formula; system; method; remark; quadrupole coupling C_Q of ¹⁷O [MHz]; field-gradient asymmetry η
am-InGaZnO4; "O atom (bonded to 2 In and 1 Ga; 3.28 Å from the defect) at interstitial H (charge +1; as a hydroxyl; nearest metals Ga at 2.5 Å, Zn at 2.5 Å, Zn at 2.5 Å, Zn at 2.6 Å and Ga at 3.0 Å)"; r²SCAN; "such values missed their lab check; a learned potential made the glass"; 4.99; 0.38